First-principles data

wurtzite GaN [P63mc], Au substitutional on Ga, charge -1, spin 1/2, about C3v symmetry, nucleus: Ga with 4 N at 1.88 to 1.96 Å, 3.21 Å from the atom with the most spin, mean of 6 alike / r2SCAN on HSE06 geometries / nuclear quadrupole coupling constant (NQCC) of gallium-69: -16.9 MHz / site spin magnetisation (Voronoi-cell integration): -0.001 electrons
beta-Ga2O3 [C2/m], Pb substitutional on Ga, charge 0, spin 1/2, on the Ga site with 6 O at a mean 2.00 Å, about Cs symmetry, nucleus: Ga with 6 O at 1.92 to 2.10 Å, 5.49 Å from the atom with the most spin, mean of 2 alike / DD-PBE0 on HSE06 geometries (remark: this charge is never the stable one) / nuclear quadrupole coupling constant (NQCC) of gallium-69: 13.0 MHz / site spin magnetisation (Voronoi-cell integration): 0.001 electrons